{"compound": "orthorhombic Cs₂LiTaO₄", "space_group": "#29", "system": "(100)-oriented surface", "method": "r2SCAN", "remark": "perhaps lowered by a distortion", "surface energy [J/m2]": 0.3}
{"compound": "Nb2ON2F", "space_group": "Fmmm", "method": "r2SCAN", "contrast of the reflectance between polarisations at 633 nm [points]": 8, "mean ε2 of the transitions between bands from 800 to 2500 nm": 2.1, "mean absorption of a small sphere in water from 700 to 1350 nm [μm² per μm³]": 10.0, "mean absorption of a small sphere in water from 400 to 700 nm [μm² per μm³]": 5.9}